Simulation summary

tetragonal Hf3TiCN3 in P4mm, #99
functional: DFT-r2SCAN
formation energy from the elements: -1.80 eV atom⁻¹

monoclinic K2Mn2CoO4 in C2/c, #15
functional: PBE+U
unit-cell parameter a: 15.10 Å
unit cell dimension b: 6.731 Å
lattice constant c: 5.807 Å
lattice angle β of the conventional cell: 102.7 °

monoclinic SnZnGe2N4 in Cm, #8
functional: DFT (LDA)
formation energy from the elements: -0.18 eV atom⁻¹

Hf2ZrSiO8 in I-4m2
functional: DFT-PBEsol
density: 6.957 g cm⁻³
average nearest-neighbor distance: 1.842 Å
unit-cell parameter a: 6.723 Å
lattice constant c: 6.382 Å
⟨d_NN⟩ (Zr site, 4-fold coordination): 1.916 Å